Simulation summary

[binary-encounter-Bethe (BEB) theory on Hartree-Fock orbitals with an ωB97M-V threshold] gaseous Ru(acac)2(CO)2, name: bis(acetylacetonato)dicarbonylruthenium (remark: not checked against measurements; Hartree-Fock's electronic state may differ from DFT's): total electron impact ionisation cross-section at 50 eV = 33.1 Å², total electron impact ionisation cross-section at 70 eV = 36.5 Å², total electron impact ionisation cross-section at 100 eV = 36.7 Å², total electron impact ionisation cross-section at 200 eV = 30.6 Å², total electron impact ionisation cross-section at 500 eV = 18.7 Å², total electron impact ionisation cross-section at 1000 eV = 11.5 Å²
[binary-encounter-Bethe (BEB) theory on Hartree-Fock orbitals with an ωB97M-V threshold] gaseous Ru(CO)3(thf), name: tricarbonyl(tetrahydrofuran)ruthenium (remark: not checked against measurements; Hartree-Fock's electronic state may differ from DFT's): total electron impact ionisation cross-section at 50 eV = 21.8 Å², total electron impact ionisation cross-section at 70 eV = 24.0 Å², total electron impact ionisation cross-section at 100 eV = 24.2 Å², total electron impact ionisation cross-section at 200 eV = 20.2 Å², total electron impact ionisation cross-section at 500 eV = 12.4 Å², total electron impact ionisation cross-section at 1000 eV = 7.62 Å²
[binary-encounter-Bethe (BEB) theory on Hartree-Fock orbitals with an ωB97M-V threshold] gaseous Mo(NtBu)Me, name: (tert-butylimido)(methyl)molybdenum (remark: not checked against measurements; Hartree-Fock's electronic state may differ from DFT's): total electron impact ionisation cross-section at 50 eV = 19.5 Å², total electron impact ionisation cross-section at 70 eV = 20.6 Å², total electron impact ionisation cross-section at 100 eV = 20.0 Å², total electron impact ionisation cross-section at 200 eV = 15.9 Å², total electron impact ionisation cross-section at 500 eV = 9.35 Å², total electron impact ionisation cross-section at 1000 eV = 5.67 Å²
[binary-encounter-Bethe (BEB) theory on Hartree-Fock orbitals with an ωB97M-V threshold] gaseous SiMe2I, name: iododimethylsilicon (remark: not checked against measurements): total electron impact ionisation cross-section at 50 eV = 14.3 Å², total electron impact ionisation cross-section at 70 eV = 14.4 Å², total electron impact ionisation cross-section at 100 eV = 13.5 Å², total electron impact ionisation cross-section at 200 eV = 10.0 Å², total electron impact ionisation cross-section at 500 eV = 5.62 Å², total electron impact ionisation cross-section at 1000 eV = 3.34 Å²